DFT results

r2SCAN ΔSCF gives an O atom (neighbours Ga at 1.93 Å (which has 3 O), Ga at 1.93 Å (6 O), In at 2.19 Å (6 O); 3.29 Å from the defect) at an O vacancy with one H 3.2 Å away (charge -1; as H on metal; the missing O was bonded to 3 In and 1 Ga; the metals nearest to the vacant site are Ga at 1.7 Å, In at 1.8 Å, In at 2.5 Å, Ga at 3.6 Å and Ga at 3.7 Å) in amorphous oxide of In and Ga in the atomic ratio 1:1 (remark: not checked against measurements; a learned potential made the glass; metals trap two of the electrons, and in HSE06 such forms are almost never as stable as charge +1; without the cell's charged background, about 0.2 eV higher per unit of positive charge) a core-level O 1s binding-energy shift (relative to its element's mean in the defect-free film) of -0.65 eV.